compound, space group, case, functional, remark, result
Ti3Ge, I-4, -, DFT (LDA), -, mass density 5.70 g/cm3; E_hull (compound itself excluded from the hull) 33 meV/atom; density of states at the Fermi level 1.22 per eV per atom
Fe4Al3, P1, -, DFT (r2SCAN), -, mean atomic volume 12.7 Å^3/atom
Li7NbO6, P1, -, hybrid DFT (HSE06), -, computed minimum direct band gap 5.62 eV
GdCoSi, P4/nmm, -, "r²SCAN, from the Fermi surface", -, average Drude plasma frequency 2.85 eV
ScTeSe4, C2/m, (31-1) surface, r²SCAN+rVV10, -, surface formation energy 0.23 J/m²
barium metasilicate, R-3m, substitutional nickel impurity at the silicon site, "the study of a defect (r²SCAN, against HSE06's band edges)", -, "defect formation energy for a midgap Fermi level, minimized over the allowed atomic chemical potentials -3.22 eV"
NdSb3Se6, P21/m, selenium-on-antimony antisite, the study of a defect in HSE06 (with r²SCAN+rVV10's lattice and size correction), 4f levels left out, "donor level below the CBM (HSE06) 0.92 eV; acceptor transition level of the defect above the valence band maximum (HSE06) 0.22 eV; distance of the deepest charge transition level from the closer band edge, calculated with HSE06 0.22 eV"
Y2IrO6, P21/c, -, "a learned potential, on slabs that it relaxed and DFT didn't", -, "weighted surface energy ⟨γ⟩ from the Wulff construction (slabs optimised with an ML potential, not with DFT) 0.947 J/m²; relative area of the predominant {hkl} family on the equilibrium crystal shape (ECS), from MLIP-optimized slabs without DFT reoptimization 33 %; equilibrium morphology flatness from MLFF-optimised slabs without DFT re-optimisation 1.18; equilibrium morphology elongation (slabs optimised with an ML potential, not with DFT) 1.04; Wulff shape sphericity (MLIP-relaxed slabs, no DFT relaxation) 0.90"
palladium thiophosphate, P-3m1, (0001) facet, r²SCAN+rVV10, -, surface formation energy 0.20 J/m²
Ba4SrAu2O8, I4/mmm, -, DFT (r2SCAN), -, E_form -2.10 eV atom⁻¹
Nb3W2B6, Cmmm, (111) facet, DFT (r2SCAN), -, surface formation energy 2.67 J/m²
ZrNi2Si3, I4/mmm, interstitial H, DFT (r2SCAN), -, difference in total cell magnetic moment (with minus without one interstitial H atom) 0.00 μ_B
Cu2MgSnTe4, I-42m, -, r²SCAN+rVV10, -, total magnetic moment per atom 0.00 μ_B/atom
ScNi, Pm-3m, "(211) facet, ISPIN = 1", DFT-PBEsol, -, surface formation energy 1.65 J/m²
barite-type barium selenate, -, -, r²SCAN+rVV10, -, mass density 5.02 g/cm3; E_hull (compound itself excluded from the hull) -155 meV/atom; cohesive energy (E_coh) 4.65 eV atom⁻¹
CuMg15Si8O32, C2/m, -, r²SCAN0, the magnetic order is undecided, total magnetic moment per atom 0.02 μ_B/atom
Rb2Pb2Se3, C2/c, -, DFT (r2SCAN), -, mean atomic volume 35.2 Å^3/atom
monoclinic germanium monophosphide, -, silicon in an interstitial position, "r²SCAN+rVV10, against HSE06's band edges", -, "donor ionization energy ΔE_D from the conduction band edge 1.06 eV; min(E_T − E_V, E_C − E_T) for the deepest defect level 0.05 eV"
Sr3Al3N5, P-1, -, DFT (r2SCAN), -, elongation of the Wulff polyhedron 1.17; particle flatness (Wulff model) 1.37; largest {hkl} Wulff area fraction 22 %; ⟨γ⟩_Wulff 1.17 J/m²; formation energy ΔE_f for a 5 nm crystallite -1.147 eV atom⁻¹; sphericity of the Wulff shape 0.89
Sr8VMn15Sb16, Cm, -, r²SCAN+rVV10, -, E_form -0.65 eV atom⁻¹
Sc2MoO6, P321, -, DFT (r2SCAN), -, total magnetic moment per atom 0.00 μ_B/atom
tau-Nb2Co21B6, -, -, DFT (r2SCAN), -, B_0 238 GPa
Li2Ca3Zn2P4, C2/m, -, r²SCAN+rVV10, -, E_form -0.98 eV atom⁻¹
Ca2Ir2O7, Imma, -, DFT (r2SCAN), -, E_form -1.81 eV atom⁻¹